Calculated properties

- C10H12S4 (space group P-1): r²SCAN+rVV10 average Bader volume of C 9.8 Å3, average Bader volume of H 6.3 Å3, average Bader volume of S 25.1 Å3
- monoclinic Ag4FO (space group P2/m): DFT-r2SCAN density of states at the Fermi energy 0.21 per eV per atom
- orthorhombic Cu2Pt2Zn7 (space group Imm2): DFT-r2SCAN unscreened Drude ħω_p 6.11 eV, lowest of the three principal unscreened plasma energies 5.22 eV, lowest plasmon energy 13.93 eV, −Re(ε)/Im(ε) at a wavelength of 633 nm 0.75, percentage of solar radiation absorbed by an opaque slab 30 %, T_vis of a 10 nm film 32 %
- hexagonal SiSn3Ti5 (space group P63/mcm): DFT-r2SCAN calculated fundamental gap including spin–orbit effects 0.00 eV
- orthorhombic CaGa2S2Se2 (space group Cccm): DFT-r2SCAN average Bader charge of Ca 1.57 e, average Bader charge of Ga 1.20 e, average Bader charge of Se -0.95 e, average Bader charge of S -1.04 e
- RaScF5 (space group Cmcm): DFT-r2SCAN E(VB) − E(VB−1) 0.01 eV
- monoclinic ordered Zr0.5Ti0.5Au3 (space group C2/m): DFT-r2SCAN volume per atom 17.7 Å³ per atom
- monoclinic C11H13BrO (space group P21): r²SCAN+rVV10 average Bader volume of C 10.4 Å3, average Bader volume of H 6.3 Å3, average Bader volume of O 15.1 Å3, average Bader volume of Br 36.9 Å3